kotulskite (PdTe) in P63/mmc / r2SCAN meta-GGA / average atomic basin volume of palladium from Bader analysis 17.8 Å^3 / average atomic basin volume of tellurium from Bader analysis 25.7 Å^3
Sr2Ir2In in Immm / r2SCAN meta-GGA / average atomic basin volume of strontium from Bader analysis 19.1 Å^3 / average atomic basin volume of iridium from Bader analysis 29.9 Å^3 / average atomic basin volume of indium from Bader analysis 24.6 Å^3
Sr3MnN3 in No. 176 / r2SCAN meta-GGA / average atomic basin volume of strontium from Bader analysis 19.7 Å^3 / average atomic basin volume of manganese from Bader analysis 14.9 Å^3 / average atomic basin volume of nitrogen from Bader analysis 18.6 Å^3
Tl2UZr2Se6 in C2/m / r2SCAN+rVV10 / average atomic basin volume of thallium from Bader analysis 30.8 Å^3 / average atomic basin volume of uranium from Bader analysis 21.4 Å^3 / average atomic basin volume of zirconium from Bader analysis 14.3 Å^3 / average atomic basin volume of selenium from Bader analysis 32.7 Å^3
Nb6FeNi in Pm-3 / r2SCAN meta-GGA / average atomic basin volume of niobium from Bader analysis 16.4 Å^3 / average atomic basin volume of iron from Bader analysis 16.4 Å^3 / average atomic basin volume of nickel from Bader analysis 16.7 Å^3
ordered Hf0.25Ti0.75Ga in No. 51 / r2SCAN meta-GGA / average atomic basin volume of hafnium from Bader analysis 16.3 Å^3 / average atomic basin volume of titanium from Bader analysis 12.1 Å^3 / average atomic basin volume of gallium from Bader analysis 19.3 Å^3
La2Cu3Zn5 in No. 72 / r2SCAN meta-GGA / average atomic basin volume of lanthanum from Bader analysis 22.4 Å^3 / average atomic basin volume of copper from Bader analysis 16.9 Å^3 / average atomic basin volume of zinc from Bader analysis 17.3 Å^3
Sc3SeS3 in No. 214 / r2SCAN meta-GGA / average atomic basin volume of scandium from Bader analysis 10.5 Å^3 / average atomic basin volume of selenium from Bader analysis 28.1 Å^3 / average atomic basin volume of sulfur from Bader analysis 29.4 Å^3
NiCr15O24 in No. 146 / r2SCAN+U / average atomic basin volume of nickel from Bader analysis 8.3 Å^3 / average atomic basin volume of chromium from Bader analysis 7.6 Å^3 / average atomic basin volume of oxygen from Bader analysis 11.0 Å^3
Cs2Pb2(CO3)3 in No. 199 / r2SCAN meta-GGA / average atomic basin volume of cesium from Bader analysis 33.9 Å^3 / average atomic basin volume of lead from Bader analysis 21.9 Å^3 / average atomic basin volume of carbon from Bader analysis 3.0 Å^3 / average atomic basin volume of oxygen from Bader analysis 15.6 Å^3
Cs3Rb2KF6 in No. 12 / r2SCAN meta-GGA / average atomic basin volume of cesium from Bader analysis 34.8 Å^3 / average atomic basin volume of rubidium from Bader analysis 26.6 Å^3 / average atomic basin volume of potassium from Bader analysis 20.8 Å^3 / average atomic basin volume of fluorine from Bader analysis 18.3 Å^3
YbZnGaAl2 in I4mm / r2SCAN meta-GGA / average atomic basin volume of ytterbium from Bader analysis 17.1 Å^3 / average atomic basin volume of zinc from Bader analysis 23.9 Å^3 / average atomic basin volume of gallium from Bader analysis 26.7 Å^3 / average atomic basin volume of aluminum from Bader analysis 12.6 Å^3
K2NaIrF6 in No. 87 / r2SCAN meta-GGA / average atomic basin volume of potassium from Bader analysis 19.0 Å^3 / average atomic basin volume of sodium from Bader analysis 7.3 Å^3 / average atomic basin volume of iridium from Bader analysis 13.6 Å^3 / average atomic basin volume of fluorine from Bader analysis 14.6 Å^3
ordered Mg0.5Zn1.5Al in No. 15 / r2SCAN meta-GGA / average atomic basin volume of magnesium from Bader analysis 5.9 Å^3 / average atomic basin volume of zinc from Bader analysis 18.5 Å^3 / average atomic basin volume of aluminum from Bader analysis 17.5 Å^3
eta-Ta2N3 in No. 62 / r2SCAN meta-GGA / average atomic basin volume of tantalum from Bader analysis 9.6 Å^3 / average atomic basin volume of nitrogen from Bader analysis 10.1 Å^3
Ba2PdGa3 in Fmmm / r2SCAN meta-GGA / average atomic basin volume of barium from Bader analysis 29.3 Å^3 / average atomic basin volume of palladium from Bader analysis 29.3 Å^3 / average atomic basin volume of gallium from Bader analysis 27.0 Å^3
Na2Mo2O5(SeO3)2 in No. 15 / r2SCAN meta-GGA / average atomic basin volume of sodium from Bader analysis 8.8 Å^3 / average atomic basin volume of molybdenum from Bader analysis 9.1 Å^3 / average atomic basin volume of selenium from Bader analysis 14.6 Å^3 / average atomic basin volume of oxygen from Bader analysis 14.9 Å^3
TbAl4 in No. 74 / r2SCAN meta-GGA / average atomic basin volume of terbium from Bader analysis 17.9 Å^3 / average atomic basin volume of aluminum from Bader analysis 19.1 Å^3
Zr2Ni2Rh in P4/mbm / r2SCAN meta-GGA / average atomic basin volume of zirconium from Bader analysis 13.2 Å^3 / average atomic basin volume of nickel from Bader analysis 15.2 Å^3 / average atomic basin volume of rhodium from Bader analysis 21.1 Å^3
SbF5 in No. 87 / r2SCAN+rVV10 / average atomic basin volume of antimony from Bader analysis 8.4 Å^3 / average atomic basin volume of fluorine from Bader analysis 14.2 Å^3
Ti3V2P3 in No. 193 / r2SCAN meta-GGA / average atomic basin volume of titanium from Bader analysis 10.9 Å^3 / average atomic basin volume of vanadium from Bader analysis 9.9 Å^3 / average atomic basin volume of phosphorus from Bader analysis 18.6 Å^3
Pd13Bi3 in No. 38 / r2SCAN meta-GGA / average atomic basin volume of palladium from Bader analysis 16.3 Å^3 / average atomic basin volume of bismuth from Bader analysis 18.5 Å^3
Y2Rh2In3 in C2/m / r2SCAN meta-GGA / average atomic basin volume of yttrium from Bader analysis 16.4 Å^3 / average atomic basin volume of rhodium from Bader analysis 24.5 Å^3 / average atomic basin volume of indium from Bader analysis 23.0 Å^3
Sr4CaAl9 in No. 166 / r2SCAN meta-GGA / average atomic basin volume of strontium from Bader analysis 20.0 Å^3 / average atomic basin volume of calcium from Bader analysis 18.6 Å^3 / average atomic basin volume of aluminum from Bader analysis 27.7 Å^3
Ti2RuCu in No. 123 / r2SCAN meta-GGA / average atomic basin volume of titanium from Bader analysis 10.0 Å^3 / average atomic basin volume of ruthenium from Bader analysis 20.4 Å^3 / average atomic basin volume of copper from Bader analysis 17.0 Å^3
Y7InS5 in No. 63 / r2SCAN meta-GGA / average atomic basin volume of yttrium from Bader analysis 17.2 Å^3 / average atomic basin volume of indium from Bader analysis 43.6 Å^3 / average atomic basin volume of sulfur from Bader analysis 27.2 Å^3
Ba3Ca2Si2N6 in No. 15 / r2SCAN meta-GGA / average atomic basin volume of barium from Bader analysis 25.2 Å^3 / average atomic basin volume of calcium from Bader analysis 13.6 Å^3 / average atomic basin volume of silicon from Bader analysis 3.6 Å^3 / average atomic basin volume of nitrogen from Bader analysis 19.0 Å^3
Sc3RuZn2 in No. 123 / r2SCAN meta-GGA / average atomic basin volume of scandium from Bader analysis 11.4 Å^3 / average atomic basin volume of ruthenium from Bader analysis 25.0 Å^3 / average atomic basin volume of zinc from Bader analysis 23.7 Å^3
Tl3Mn2Se4 in C2/c / r2SCAN+rVV10 / average atomic basin volume of thallium from Bader analysis 30.7 Å^3 / average atomic basin volume of manganese from Bader analysis 14.0 Å^3 / average atomic basin volume of selenium from Bader analysis 32.7 Å^3
Cs2Hg3Ti2S8 in No. 2 / r2SCAN+rVV10 / average atomic basin volume of cesium from Bader analysis 38.0 Å^3 / average atomic basin volume of mercury from Bader analysis 24.4 Å^3 / average atomic basin volume of titanium from Bader analysis 9.9 Å^3 / average atomic basin volume of sulfur from Bader analysis 30.7 Å^3
Y4AgAl in P4/mmm / r2SCAN meta-GGA / average atomic basin volume of yttrium from Bader analysis 22.7 Å^3 / average atomic basin volume of silver from Bader analysis 33.0 Å^3 / average atomic basin volume of aluminum from Bader analysis 34.2 Å^3
HfZrIrPd in F-43m / r2SCAN meta-GGA / average atomic basin volume of hafnium from Bader analysis 13.5 Å^3 / average atomic basin volume of zirconium from Bader analysis 13.2 Å^3 / average atomic basin volume of iridium from Bader analysis 25.2 Å^3 / average atomic basin volume of palladium from Bader analysis 19.9 Å^3